## melt-quenched amorphous InGaZnO4 (quench rate 270 K/ps), O atom (bonded to 1 In, 2 Ga and 1 Zn; 3.44 Å from the defect) at an O vacancy (charge +2; the missing O was bonded to 2 In and 2 Zn; nearest metals Zn at 1.6 Å, Zn at 1.9 Å, In at 2.5 Å, In at 2.6 Å and Ga at 3.0 Å)
LAK on r2SCAN geometries results
remark: such values missed their lab check; a learned potential made the glass; includes a lasting rearrangement of the glass
¹⁷O quadrupole coupling constant (C_Q): 2.57 MHz